DFT-LDA run on InGaS3 (space group P21/m, no. 11) finished: min. optical phonon freq. at Γ (imag. as negative) = 36.06 1/cm
r2SCAN+D3(BJ) run on BS (space group P-3m1) finished: lattice parameter a = 3.044 Å, c = 6.871 Å, mass density = 2.583 g/cm3, avg. NN distance rNN = 1.820 Å
r2SCAN meta-GGA run on Ba3Sr3B2P2O6 (space group P-6m2, no. 187) finished: mean high-frequency relative permittivity = 4.567, isotropically averaged refractive index n(λ → ∞) = 2.137, signed birefringence (nε − nω) = -0.056
PET-OMat-S (machine-learned potential) run on HfPtGe2 (space group P4/nmm, no. 129) finished: G_VRH = 48.67 GPa, aggregate Young's modulus Y (VRH) = 129.5 GPa, single-crystal elastic constant C11 = 173.1 GPa, single-crystal elastic constant C12 = 135.7 GPa, single-crystal elastic constant C13 = 84.81 GPa, single-crystal elastic constant C33 = 190.5 GPa
r2SCAN meta-GGA run on BeCdHgS3 (space group P3m1, no. 156) finished: min. optical phonon freq. at Γ (imag. as negative) = 25.33 1/cm
DFT (PBEsol) run on FeCu3 (space group P4/mmm) finished: lattice parameter a = 3.531 Å, c = 3.679 Å, mass density = 8.925 g/cm3, avg. NN distance rNN = 2.497 Å
GW (G0W0@PBE) run on Sr4SnTe5 (space group I4/mmm, no. 139), -1.5% uniaxial deformation along [001] finished: calculated band gap = 1.2 eV
HSE06 hybrid DFT run on HgZn3SeTe3 (space group R3m) finished: calculated band gap = 0.7 eV
rVV10 run on BiInSe3 (space group R3m, no. 160), at p = 3 GPa finished: volume = 26 Å^3/atom
r2SCAN+D3(BJ) run on SnHfV2S8 (space group P2/m, no. 10) finished: net magnetic moment μ = 0.2 μ_B/atom
HSE06 hybrid DFT run on In3GaS3Se3 (space group R3, no. 146), -3% biaxial strain in (0001), no Poisson relaxation finished: calculated Eg (direct) = 0.718 eV, energy relative to the unstrained structure = 27.01 meV atom⁻¹, average in-plane stress (σxx + σyy)/2 (tensile > 0) = -6.756 GPa
HSE06 hybrid DFT run on WSe2 (space group P42/mnm, no. 136) finished: calculated band gap = 0.0 eV [experimental value: WSe2 (P63/mmc): band gap 1.22 eV (indirect)]
HSE06 hybrid DFT run on Y3Au2Ga (space group P4/mmm, no. 123), +0.75% uniaxial deformation along [100] finished: volume = 23 Å^3/atom
SevenNet-l3i5 (machine-learned potential) run on Ca2Cu4Te3Se (space group Cm) (remark: without LO-TO splitting) finished: highest optical phonon frequency at Γ = 187 1/cm
PBEsol+D3(BJ) run on NaPN2 (space group Fd-3m, no. 227) (remark: doubtful: it includes the strain energy of another functional's geometry) finished: E_form = -0.5 eV/atom
rVV10 run on Ca2In2S5 (space group P-3m1, no. 164), under biaxial strain of +0.8% in the (0001) plane finished: energy relative to the unstrained structure = 0.896 meV atom⁻¹, average in-plane stress (σxx + σyy)/2 (tensile > 0) = 0.693 GPa